Computed values

Formula & Space group & System & Theory & Remark & Result \\
\hline
Hf6MnAsP & P-6 & - & LDA & - & density of states within about 0.4 eV of the Fermi energy 0.839 states/eV per atom; spin polarization near E_F -0.12 %; largest local magnetic moment (spin contribution) 0.225 Bohr magnetons \\
NiAu3 & I4/mmm & Pd replacing Au (site 3 of 3), doped with 8.33% palladium & PBEsol & doubtful & density of states within about 0.4 eV of the Fermi energy 1.013 states/eV per atom; total spin magnetic moment of the cell 0.239 Bohr magnetons \\
ScPd14Zn & P4/mmm & Au replacing Pd (site 2 of 5), doped with 3.57% gold & TM & - & density of states within about 0.4 eV of the Fermi energy 1.055 states/eV per atom \\
NbTi3O8 & Cm & neutral O vacancy (site 6 of 8), 36-atom cell & HSE06 & - & density of states within about 0.4 eV of the Fermi energy 0.290 states/eV per atom \\
MnRuIrGe & F-43m & neutral Mn-on-Ru antisite defect, 32 atoms/cell & PBEsol & doubtful & density of states within about 0.4 eV of the Fermi energy 0.562 states/eV per atom; spin polarization near E_F 86.37 %; total spin magnetic moment of the cell 31.05 Bohr magnetons; largest local magnetic moment (spin contribution) 3.383 Bohr magnetons \\
NaPoSeS & F222 & - & HSE06 & - & density of states within about 0.4 eV of the Fermi energy 0.180 states/eV per atom \\
Cu3Al4 & R-3m & Sn substituting for Al (next to 6 Al and 6 Cu), 6.25% Sn & vdW-DF-cx & - & density of states within about 0.4 eV of the Fermi energy 0.316 states/eV per atom \\
Mg4IrPdIn2 & P-6m2 & neutral vacant Mg site (next to 3 In, 1 Ir, 4 Mg and 3 Pd), 32 atoms/cell & vdW-DF-cx & - & density of states within about 0.4 eV of the Fermi energy 0.436 states/eV per atom \\
TiRh2Ni & P4/mmm & neutral Ni vacancy, 32-atom cell & HSE06 & - & density of states within about 0.4 eV of the Fermi energy 0.650 states/eV per atom \\
NiCo2Pt & P3m1 & - & HSE12s & - & density of states within about 0.4 eV of the Fermi energy 0.407 states/eV per atom; spin polarization near E_F -44.73 %; largest local magnetic moment (spin contribution) 2.180 Bohr magnetons \\
Ca2PdAl3 & R-3m & neutral Al-on-Ca antisite defect, 24 atoms/cell & HLE17 & - & density of states within about 0.4 eV of the Fermi energy 0.492 states/eV per atom \\
MgZr3N & Pmmm & neutral interstitial O atom, 30 atoms/cell & HSE06 & - & density of states within about 0.4 eV of the Fermi energy 0.435 states/eV per atom \\
NbIr7 & Fm-3m & Ni replacing Ir (next to 12 Ir), 1 out of 28 & r2SCAN & - & density of states within about 0.4 eV of the Fermi energy 0.729 states/eV per atom \\
Pt5Se4 & P21/c & - & GFN1-xTB (tight binding) & - & density of states within about 0.4 eV of the Fermi energy 0.381 states/eV per atom \\
Zr2Cu2P3 & P-1 & neutral P-on-Cu antisite defect (4-fold site), 28 atoms/cell & HSE06 & - & density of states within about 0.4 eV of the Fermi energy 0.255 states/eV per atom \\
SrPdAuAsBi & P4/nmm & - & r2SCAN & - & density of states within about 0.4 eV of the Fermi energy 0.415 states/eV per atom \\
InPd2SbBi & C2/m & - & optB88-vdW & - & density of states within about 0.4 eV of the Fermi energy 0.390 states/eV per atom \\
WPd12 & Im-3 & - & PBEsol & - & density of states within about 0.4 eV of the Fermi energy 1.135 states/eV per atom \\
La6GeBi2Te3 & C2/m & neutral interstitial Bi, 36 atoms/cell & vdW-DF2 & - & density of states within about 0.4 eV of the Fermi energy 0.463 states/eV per atom \\
MnFeZrSi2 & I-4m2 & Mo replacing Zr, 1 out of 5 & LDA & - & density of states within about 0.4 eV of the Fermi energy 0.785 states/eV per atom; spin polarization near E_F -28.84 %; total spin magnetic moment of the cell 18.35 Bohr magnetons; largest local magnetic moment (spin contribution) 2.191 Bohr magnetons \\
Nb4W3C3N4 & P3m1 & - & HSE06 & - & density of states within about 0.4 eV of the Fermi energy 0.149 states/eV per atom; shear modulus (VRH average) 253.3 GPa; Hill-averaged Young's modulus 618.1 GPa; c11 685.3 GPa; c12 228.2 GPa; c13 149.2 GPa \\
BaAuCu & P-6m2 & Li replacing Au, 1 out of 8 & HISS & - & density of states within about 0.4 eV of the Fermi energy 0.344 states/eV per atom \\
Hf2TiSe2Te4 & - & neutral Hf vacancy in a sheet, 27-atom cell & r2SCAN+SOC & doubtful: the average over energy may be far from the value at the Fermi level itself, and can even change the other way & density of states within about 0.4 eV of the Fermi energy 0.258 states/eV per atom \\
YNb17C9 & R3m & - & HSE06 & - & density of states within about 0.4 eV of the Fermi energy 0.341 states/eV per atom \\
Hf3TaRu2 & P4/mmm & Na replacing Hf (13-fold site), 1 out of 12 & HSE06 & doubtful: this method may have relaxed the cell to another structure than the given one & density of states within about 0.4 eV of the Fermi energy 0.249 states/eV per atom \\
La2Pt4GeSi3 & P-4m2 & neutral La-on-Pt antisite defect (site 1 of 3), 30 atoms/cell & r2SCAN & - & density of states within about 0.4 eV of the Fermi energy 0.427 states/eV per atom \\
La6Ir2CoAu & R3 & Li substituting for Au, 1 in 4 & r2SCAN+SOC & - & density of states within about 0.4 eV of the Fermi energy 0.793 states/eV per atom \\
Pt8Cu & I4/mmm & neutral interstitial H atom, 27 atoms/cell & r2SCAN & - & density of states within about 0.4 eV of the Fermi energy 1.120 states/eV per atom \\
Ti5Ta5W2 & C2/m & Nb replacing Ta (site 1 of 3), 1 out of 15 & r2SCAN & - & density of states within about 0.4 eV of the Fermi energy 1.271 states/eV per atom \\
Ca2Pt3AgGe4 & P-4m2 & neutral Pt-on-Ge antisite (site 1 of 3), 30-atom cell & r2SCAN & - & density of states within about 0.4 eV of the Fermi energy 0.446 states/eV per atom \\
IrRuPt8Ni2Si8 & Pm & - & PBEsol & - & density of states within about 0.4 eV of the Fermi energy 0.412 states/eV per atom; largest normal-mode wavenumber at the simulation cell's Brillouin-zone center 409.6 1/cm; excess enthalpy over a mechanical mixture of Amm2 RuPt4NiSi4 and Amm2 IrPt4NiSi4 -0.816 meV/atom \\
Y2Pt3PdGa4 & P-4m2 & - & PBEsol & - & density of states within about 0.4 eV of the Fermi energy 0.532 states/eV per atom \\